compound, symmetry, system, method, remark, result
orthorhombic TaVO4, "Cmmm, No. 65", "(010)-oriented surface, d_slab = 6.7 Å", PET-OMat-S (machine-learned potential), -, surface energy 0.5 J/m²
InAlO3, R32, "neutral O vacancy (next to 2 Al), 40-atom cell, from the pure elements", WC, doubtful: it includes the strain energy of another functional's geometry, defect formation energy 5.4 eV
orthorhombic Al8TaTi3, "Imm2, No. 44", "neutral titanium monovacancy (VTi) (site 3 of 3), 24 atoms per supercell", MS2, -, density of states within about 0.4 eV of the Fermi level 0.420 states/eV per atom
rhombohedral BiSbSeTe2, "R3m, No. 160", "2D sheet, 3-layer slab", PET-OMAD-S+D3(BJ) (machine-learned potential), -, cleavage energy 0.7 J/m²
tetragonal ordered Cs0.5Rb0.5Cl, "P4/mmm, No. 123", "sulfur replacing chlorine (SCl), 1 in every 16 substituted", PW91, doubtful: it includes the strain energy of another functional's geometry, substitution energy 3.4 eV
orthorhombic Al4Ba, "Immm, No. 71", "neutral aluminum monovacancy (VAl) (5-fold site), 25-atom supercell at -3% equibiaxial strain parallel to (100), Ba-rich growth conditions", DFT (PBEsol), doubtful: it includes the strain energy of another functional's geometry, defect formation energy 0.9 eV
PbCaH4, Pmn21, "(100) surface, 5.4 Å film", DFT (PBEsol), -, computed band gap 0.9 eV
monoclinic ZrHf2Se3Te3, "Cm, No. 8", "2D sheet, 1 monolayer", PET-MAD-S 1.6 (machine-learned potential), doubtful: it includes the strain energy of another functional's geometry, energy of formation -1.3 eV per atom